When the (10-10) surface of Pd2Cu7 (P-31m) (7.8 Å film) is calculated with TM (remark: doubtful: it includes the strain energy of another functional's geometry), the surface energy σ is 2.15 J/m^2.